Calculated properties

When a pair made of a titanium-on-hafnium substitution and a hafnium monovacancy in orthorhombic HfO2 [Pca21, no. 29] is calculated with hybrid DFT (HSE06) (remark: the host may rearrange around Ti_Hf–v_Hf(-1); Ti_Hf–v_Hf can rearrange into a lower defect), the net spin moment (charge -1) is 1 μB.
We ran hybrid DFT (HSE06) on B on Si's site next to a vacancy of Si in 4H-SiC [P63mc] (remark: B_Si–v_Si(0) can rearrange into a lower defect; B_Si–v_Si can rearrange into a lower defect) and found that its net spin moment (charge 0) is 1 μB.